Calculated properties

Q: What does PBEsol on HSE06 geometries give for Ge on Al's site next to Hf on Al's site in wurtzite AlN (space group P63mc) (charge -1, spin 1/2, about Cs symmetry, nucleus: N with 3 Al at 1.86 to 1.89 Å and 1 Hf at 2.11 Å, 2.11 Å from the atom with the most spin, mean of 2 alike)?
A: The isotropic hyperfine parameter A_iso of ¹⁴N is 1.29 MHz, the axial part b of the ¹⁴N hyperfine interaction (A∥ = a_iso + 2b) is 1.41 MHz, the ¹⁴N nuclear quadrupole coupling constant is -0.80 MHz and the spin-up minus spin-down electron count in the atom's Voronoi cell is 0.043 electrons.

Q: What does DD-PBE0 on HSE06 geometries give for B on the N site neighboring an O substitutional on N (BN–ON) in hexagonal BN (at the measured lattice, charge 0, spin 1/2, about C1 symmetry, nucleus: N with 3 B at 1.44 to 1.45 Å, 3.25 Å from the atom with the most spin)?
A: The isotropic hyperfine parameter A_iso of ¹⁴N is 3.39 MHz, the axial part b of the ¹⁴N hyperfine interaction (A∥ = a_iso + 2b) is 0.85 MHz, the ¹⁴N nuclear quadrupole coupling constant is -0.12 MHz and the spin-up minus spin-down electron count in the atom's Voronoi cell is 0.017 electrons.

Task: estimate the HSE result for Fe on Ga's site next to Mg on Ga's site in wurtzite GaN (space group P63mc) (charge -1, spin 5/2, about Cs symmetry, nucleus: N with 3 Ga at 1.94 Å and 1 Fe at 1.98 Å, 1.98 Å from the atom with the most spin, mean of 2 alike).
Answer: isotropic hyperfine parameter A_iso of ¹⁴N 4.89 MHz, axial part b of the ¹⁴N hyperfine interaction (A∥ = a_iso + 2b) 1.00 MHz, ¹⁴N nuclear quadrupole coupling constant -0.88 MHz, electric field gradient asymmetry parameter 0.03, spin-up minus spin-down electron count in the atom's Voronoi cell 0.155 electrons and N_s↑ − N_s↓ in the atom's PAW sphere 0.009 electrons